DFT results

Compound & Symmetry & Case & Functional & Remark & Result \\
\hline
ordered ZnSe0.5Te0.5 & P3m1, No. 156 & -0.5% biaxial strain in the (11-20) plane & Stillinger-Weber (force field) & - & lowest q = 0 optical phonon frequency ν_opt (minus sign if imaginary) 76.07 cm-1 \\
FePt2Ni & P4/mmm, No. 123 & - & DFT-r2SCAN & doubtful & average Fermi velocity 4.212 10⁵ m/s \\
Pb2ZrTiO6 & Pmm2, No. 25 & -1.2% biaxial strain in the (010) plane & DFT-HSE06 & - & calculated direct band gap 3.679 eV \\
ordered ZnS0.8Se0.2 & R3m, No. 160 & - & PET-OMat-S (machine-learned potential) & without LO-TO splitting & maximum zone-center phonon frequency (no LO-TO splitting) 325 cm-1 \\
GeSi2 & C2/m & - & GFN1-xTB (tight binding) & - & average volume per atom 22.7 Å³ per atom \\
MgZn2O3 & Cc & -4.5% uniaxial strain along [001] & optB88-vdW & - & average electron effective mass 0.25 m_e \\
Ge2Sb2SeSTe3 & Cm, No. 8 & at 2 GPa & PET-MAD-S 1.6 (machine-learned potential) & - & average volume per atom 28.1 Å³ per atom \\
HfNi2Si2 & I4/mmm, No. 139 & - & DFT-r2SCAN & - & average DOS within approximately ±0.2 eV of the Fermi level 0.482 states/eV per atom \\